{"formula": "ordered TiSi0.5Ge1.5 (100)", "sg": "C2", "case": "8.7 Å thick layer", "xc": "PW91", "density of states within about 0.2 eV of the Fermi level [states/eV per atom]": 0.565}
{"formula": "Ca2TiSnO6", "sg": "P4/mmm", "xc": "DFT (PBE)", "density [g/cm³]": 4.519, "mean distance to the nearest neighbour [Å]": 2.129, "lattice constant a [Å]": 5.617, "lattice constant c [Å]": 3.991, "mean distance from Ca to its 12 nearest neighbours [Å]": 2.814}